Si5GeC6 (P31m) by DFT-LDA => enthalpy of mixing ΔH_mix from the P63mc end members SiC and GeC 1.089 meV atom⁻¹
Ga6PAs5 (P3m1), Be_Ga (site 4 of 6), 1 out of 18 by GGA-PBE (remark: doubtful) => substitution energy E_sub 0.77 eV
In2AlNSb2 (I-4m2), (100) face, 8.2 Å thick layer by GGA-PBEsol => surface energy γ 0.39 J/m^2
fluorite-type CoSi2, (110) face, 7.6 Å thick layer by GGA-PBE => surface energy γ 1.70 J/m^2
Mg4SnGeSi2N8 (P1) by MACE-MPA-0 (machine-learned potential) => mean atomic volume 12.1 Å3/atom
W3MoS8 (Pmm2), neutral V_S (site 4 of 4), cell size N_atoms = 24 by GGA-PBEsol => calculated highest occupied to lowest unoccupied eigenvalue gap 0.195 eV
CuAlTi2O6 (R3) by MACE-MPA-0 (machine-learned potential) => bulk modulus B 189 GPa
Ba2ZrSnO6 (Fm-3m), Sb substituting for Sn, 1 in 4 by GGA-PBEsol (remark: doubtful) => total spin magnetic moment of the cell 0.407 μB, maximum atom-resolved spin moment 0.069 μB
ZrSnS4 (P2/m), isolated sheet, 1 monolayer by r2SCAN+rVV10 => ionization energy 6.87 eV
MoSi2-type CuZr2, (001) face, 11.0 Å thick layer by r²SCAN => electronic DOS in a window of about ±0.2 eV centered on the Fermi energy 1.668 states/eV per atom
NaHS (P21/m), neutral Na vacancy, 36-atom cell by r²SCAN => mean outward NN displacement Δr around the defect -0.115 Å, maximum host-atom displacement 0.541 Å
ZrN, thin (10-10)-oriented layer, ~8 Å thick by GGA-PBE => electronic DOS in a window of about ±0.2 eV centered on the Fermi energy 0.387 states/eV per atom
antifluorite Li2S, (110) face, 6.0 Å thick layer by r²SCAN => mean distance to the closest neighbouring atom 2.397 Å, height difference between the highest and lowest nuclei in the film 3.962 Å, min. internuclear distance 2.380 Å
Ni2MnAl (P4/mmm) by GGA-PBEsol (remark: doubtful: the cell and its end members may not have kept one structure) => enthalpy of mixing ΔH_mix from the Pm-3m end members NiAl and NiMn -33.52 meV atom⁻¹
In2GaAlO6 (R3), neutral Al-on-Ga antisite, 40-atom cell by GGA-PBE => mean outward NN displacement Δr around the defect -0.060 Å, maximum host-atom displacement 0.074 Å
HfVSe4 (P2/m) by PBE+D3(BJ) => mean interlayer distance 5.932 Å